Q: What does r²SCAN+U give for scheelite-type terbium chromate(V)?
A: The mean Bader charge (Tb) is 2.28 e, the mean Bader charge (Cr) is 2.15 e and the mean Bader charge (O) is -1.11 e.

Q: What does r²SCAN+rVV10 give for PdC10N2H10Cl6 (space group P-1)?
A: The energy above hull is 200 meV/atom, the cohesive energy is 4.48 eV/atom and the density is 2.05 g/cm³.

Q: What does r²SCAN shifted to the HSE06 gap give for Ba(PF6)F (space group P-1)?
A: The refractive index at 589 nm (at 24° from b) is 1.44, the refractive index at 589 nm (at 57° from c) is 1.46 and the refractive index at 589 nm (at 28° from a) is 1.47.

Task: estimate the r²SCAN result for La4W3N10 (space group I4/mmm).
Answer: density 9.06 g/cm³

Task: estimate the r²SCAN+rVV10 result for AgScSnSe4 (space group Imma).
Answer: states at the Fermi level 0.019 per eV per atom

Q: What does r²SCAN give for Mg4Rh3Pt (space group I4/mmm)?
A: The reflectance (450 nm) is 54 %, the reflectance (550 nm) is 61 %, the reflectance (633 nm) is 63 % and the reflectance (650 nm) is 63 %.

Task: estimate the r²SCAN result for Eu3Rh (space group Pnma).
Answer: mean Bader basin volume (Eu) 28.8 Å³ and mean Bader basin volume (Rh) 37.0 Å³

Q: What does HSE give for La2NiSnO6 (space group R-3)?
A: The computed band gap is 4.75 eV.

Task: estimate the r²SCAN result for TiGeSi (space group Cmcm).
Answer: interband ε2 (3 eV) 22 and interband ε2 (5 eV) 18

Q: What does r²SCAN give for BaCu2(AsO4)2 (space group P21/c)?
A: The elastic constant (C11) is 114 GPa, the elastic constant (C12) is 62.3 GPa, the elastic constant (C13) is 54.3 GPa, the elastic constant (C22) is 65.2 GPa, the elastic constant (C23) is 33.5 GPa and the elastic constant (C33) is 116 GPa.

Q: What does r²SCAN give for Sc2AgAl8 (space group P4/mmm)?
A: The volume is 17.5 Å³ per atom.

Task: estimate the r²SCAN result for tin-119 Mössbauer spectra of AuSn3As2 (space group Immm).
Answer: mean isomer shift against CaSnO3 or SnO2 2.49 mm/s

Q: What does r²SCAN+rVV10 give for Cs2NaErCl6 (space group Fm-3m)?
A: The field gradient Vzz (Cs) is 0.00 ×10²¹ V/m², the field gradient Vzz (Na) is 0.00 ×10²¹ V/m², the field gradient Vzz (Er) is 0.00 ×10²¹ V/m², the field gradient Vzz (Cl) is 3.40 ×10²¹ V/m², the field gradient's asymmetry (Cl) is 0.00 and the quadrupole coupling size (Cl) is 6.72 MHz.

Task: estimate the r²SCAN result for Ca3Cu6Zn2 (space group Im-3m).
Answer: colour CIELAB (L*) 83, colour CIELAB (a*) 3, colour CIELAB (b*) 10 and colour CIELAB (C*) 11

Task: estimate the r²SCAN+rVV10 shifted to the HSE06 gap result for C10H10F2O6 (space group P-1).
Answer: onset of direct absorption at 1 per μm 6.15 eV, computed onset above band gap 0.05 eV, onset of direct absorption at 10 per μm 6.16 eV, direct absorption at 589 nm 0.00 per μm and efficiency of an ideal solar cell 0.5 μm thick by direct absorption 0.0 %

Q: What does r²SCAN give for B20 manganese monogermanide?
A: The volume is 14.3 Å³ per atom.